First-principles data

PBE0-D3(BJ)//ωB97X-D3(BJ) run on gas-phase dissociative ionization e⁻ + Pt(CO)2(PMe3) → Pt(CO)(PMe3) + CO⁺ + 2 e⁻ (remark: not checked against measurements) finished: minimum energy thermochemically required for the reaction at 0 K = 15.12 eV
r²SCAN on HSE06 geometries run on monoclinic HfO2 [P21/c], F on O's site next to Sc on Hf's site, charge -1, spin 1/2, on the O site with 3 Hf at a mean 2.08 Å, about C1 symmetry, nucleus: F with 1 Sc at 2.19 Å and 2 Hf at 2.19 to 2.23 Å, part of the defect, 2.19 Å from the atom with the most spin (remark: in a test radical the isotropic part was over 25% off the all-electron value) finished: isotropic ¹⁹F hyperfine coupling constant = 16.5 MHz, axial component b of the fluorine-19 hyperfine interaction (A∥ = a_iso + 2b) = 5.94 MHz